First-principles data

r2SCAN+rVV10 run on Ti0.88Hf0.12O2 glass (remark: a learned potential made the glass; this method failed its lab check; its conductivities tend to be low) finished: thermal conductivity at 100 K from Allen-Feldman theory = 0.477 W/(m·K), thermal conductivity at 150 K from Allen-Feldman theory = 0.716 W/(m·K), thermal conductivity at 200 K from Allen-Feldman theory = 0.894 W/(m·K), thermal conductivity at 250 K from Allen-Feldman theory = 1.02 W/(m·K), thermal conductivity at 400 K from Allen-Feldman theory = 1.23 W/(m·K), thermal conductivity at 500 K from Allen-Feldman theory = 1.30 W/(m·K)
r2SCAN+rVV10 run on Zn0.79Sn0.21Ox glass (remark: a learned potential made the glass; this method failed its lab check; its conductivities tend to be low) finished: thermal conductivity at 600 K from Allen-Feldman theory = 0.869 W/(m·K)
r2SCAN+rVV10 run on amorphous Lu37Hf34Ti29 oxide (remark: a learned potential made the glass; this method failed its lab check; its conductivities tend to be low) finished: thermal conductivity at 600 K from Allen-Feldman theory = 0.899 W/(m·K)
r2SCAN+rVV10 run on Al0.42Te0.58O1.79 glass (remark: a learned potential made the glass; this method failed its lab check; its conductivities tend to be low) finished: thermal conductivity at 100 K from Allen-Feldman theory = 0.308 W/(m·K), thermal conductivity at 150 K from Allen-Feldman theory = 0.410 W/(m·K), thermal conductivity at 200 K from Allen-Feldman theory = 0.483 W/(m·K), thermal conductivity at 250 K from Allen-Feldman theory = 0.536 W/(m·K), thermal conductivity at 400 K from Allen-Feldman theory = 0.625 W/(m·K), thermal conductivity at 500 K from Allen-Feldman theory = 0.654 W/(m·K)